Calculations on the etch step (*Cl)(*O)2ZnCl → the surface without it + ZnCl2(g) (ZnCl2 leaving; once the site has reacted with 2 HCl) on bare amorphous InGaZnO4 (1.16 nm² cell) with ωB97M-V//r2SCAN+rVV10 (remark: not checked against measurements; one patch of a glass that a learned potential made; the products lie above the transition state; the saddle covers only part of the step) yield an activation barrier of 0.00 eV.
Calculations on the reaction Mo(CO)6 → Mo(CO)5* + CO at a full inhibitor layer of trimethoxy(propyl)silane (bound by Si(nPr)(OMe)3 + H* → SiC5H13O2* + CH4O; 2.8 per nm²) on a-SiO2 slab with 4.1 surface OH per nm² (1.45 nm² supercell, gas pressure 10 Pa) with transition-state theory on HSE06-D3(BJ)//r2SCAN+rVV10 (remark: not checked against measurements; from a constrained structure, not a true saddle; one patch of a glass that a learned potential made; the slab has a lower form; with estimated vibrations) yield a log10 of the rate constant of the reaction from the adsorbed state in s⁻¹ (250 °C) of -27.1.